DFT results

Task: estimate the BEEF-vdW result for a (100)-oriented Cs₂HgClBr₃ surface (No. 71) (13.6 Å film).
Answer: ionization potential 5.6 eV

Task: estimate the HSE06 result for the (010) surface of Mg2CdO3 (Cc) (5.0 Å film).
Answer: ionization potential 6.2 eV

Q: What does PBEsol give for a (100)-oriented CaVAs₂O₈ surface (No. 12) (4.0 Å film)?
A: The ionization potential is 6.0 eV.

Task: estimate the LDA result for a two-dimensional crystal of MoO₂Cl₂ (No. 26) (1 layer).
Answer: ionization potential 8.2 eV

Task: estimate the HSE06 result for a (11-20)-oriented Be₂Zn₃Se₅ surface (No. 160) (5.8 Å film).
Answer: ionization potential 6.4 eV

Task: estimate the HSE06 result for the (100) surface of BaSnNb2O8 (C2/m) (4.5 Å film).
Answer: ionization potential 6.9 eV

Task: estimate the r²SCAN+D4 result for a (010)-oriented AgCdAlTe₃ surface (No. 8) (4.4 Å film).
Answer: ionization potential 5.5 eV

Q: What does LDA give for a (010)-oriented Mg₃Se₂Te surface (No. 9) (19.4 Å film)?
A: The ionization potential is 6.2 eV.

Task: estimate the HSE06 result for a (001)-oriented pyroxene CaZnGe₂O₆ surface (5.2 Å film).
Answer: ionization potential 7.5 eV

Q: What does PBEsol give for a (100)-oriented KHSe₃ surface (No. 2) (6.3 Å film)?
A: The ionization potential is 4.5 eV.

Task: estimate the AM05 result for a (001)-oriented TeSe surface (No. 19) (5.6 Å film).
Answer: ionization potential 4.5 eV

Task: estimate the r2SCAN result for a (11-20)-oriented KBiSeTe surface (No. 160) (10.9 Å film).
Answer: ionization potential 4.6 eV

Task: estimate the r²SCAN+rVV10 result for a (11-20)-oriented CrAlF₆ surface (No. 148) (9.9 Å film).
Answer: ionization potential 8.4 eV

Task: estimate the HLE17 result for a (010)-oriented Cd₃Hg₂S₅ surface (No. 44) (10.3 Å film).
Answer: ionization potential 7.5 eV

Q: What does LDA give for a two-dimensional crystal of Bi₃InSb₂Te₉ (remark: doubtful)?
A: The ionization potential is 5.2 eV.

Task: estimate the HSE12s+SOC result for a (11-20)-oriented CaAl2Si2-type BaMg₂As₂ surface (13.4 Å film).
Answer: ionization potential 4.3 eV

Task: estimate the HSE06 result for a (110)-oriented Fr₂NaAsBr₆ surface (No. 225) (11.7 Å film).
Answer: ionization potential 6.5 eV

Q: What does AM05 give for a (11-20)-oriented SrHOCl surface (No. 186) (4.1 Å film)?
A: The ionization potential is 5.9 eV.

Q: What does HISS give for a (11-20)-oriented CdHgZn₃Te₅ surface (No. 160) (6.6 Å film)?
A: The ionization potential is 5.9 eV.

Q: What does HSE12s give for the (001) surface of Li4SeO5 (C2/c) (15.5 Å film)?
A: The ionization potential is 7.0 eV.

Task: estimate the HSE06 result for the (100) surface of Cs2PdH4 (P42/mnm) (12.2 Å film).
Answer: ionization potential 4.8 eV

Task: estimate the HSEsol result for a (010)-oriented KBr₂ surface (No. 12) (7.4 Å film).
Answer: ionization potential 6.7 eV

Q: What does HSEsol give for a two-dimensional crystal of Mo₂S₂SeTe (No. 8) (1 layer) (remark: doubtful)?
A: The ionization potential is 6.1 eV.

Q: What does r2SCAN give for a (110)-oriented CaYIr surface (No. 216) (16.6 Å film)?
A: The ionization potential is 3.0 eV.

Q: What does BLYP give for a (100)-oriented Fr₄OCl₂ surface (No. 139) (14.5 Å film)?
A: The ionization potential is 1.9 eV.

Task: estimate the mBEEF result for a (001) film of BiAlO3 (about 10 Å thick (on the ordered crystal's own axes), with Ga for the outermost Bi).
Answer: ionization potential 5.5 eV

Q: What does HSE06 give for a (11-20)-oriented CsTbS₂ surface (No. 166) (8.1 Å film)?
A: The ionization potential is 4.8 eV.

Task: estimate the PBEsol result for a (11-20)-oriented K₄MgCdSn₂ surface (No. 187) (10.4 Å film).
Answer: ionization potential 2.8 eV

Task: estimate the r²SCAN+D3(BJ) result for a sheet of TiSn4S8Se2 (C2/m) (2 layers).
Answer: ionization potential 6.4 eV

Q: What does HSEsol give for a (100)-oriented film of RbCaSb (about 11 Å thick)?
A: The ionization potential is 3.6 eV.

Q: What does HISS give for the (11-20) surface of KScS2 (R-3m) (9.5 Å film)?
A: The ionization potential is 5.4 eV.

Q: What does r2SCAN give for a selenium-for-fluorine substitution (Se_F) (2-fold site) in a sheet of PtOF₂ (1 in 16) (remark: doubtful)?
A: The ionization potential is 7.8 eV.